cesium potassium bismuth oxide CsKBiO3 (space group C2/c, monoclinic) | r2SCAN | interband ε_2 at 0.5 eV: 0.60 | interband ε_2 at 0.75 eV: 0.71 | interband ε_2 at 1 eV: 1.2 | interband ε_2 at 1.25 eV: 0.31 | interband ε_2 at 1.5 eV: 0.05 | interband ε_2 at 2 eV: 0.00
SrLaMgZn (space group F-43m) | r2SCAN | interband ε_2 at 0.5 eV: 52 | interband ε_2 at 0.75 eV: 46 | interband ε_2 at 1 eV: 26 | interband ε_2 at 1.25 eV: 15 | interband ε_2 at 1.5 eV: 21 | interband ε_2 at 2 eV: 20
intermetallic Mg2Au3Ga2 (space group C2/m, monoclinic) | r2SCAN | interband ε_2 at 0.5 eV: 48 | interband ε_2 at 0.75 eV: 52 | interband ε_2 at 1 eV: 49 | interband ε_2 at 1.25 eV: 28 | interband ε_2 at 1.5 eV: 19 | interband ε_2 at 2 eV: 20
intermetallic Sr3Pd3Zn8 (space group Immm, orthorhombic) | r2SCAN | interband ε_2 at 3 eV: 8.2 | interband ε_2 at 5 eV: 3.7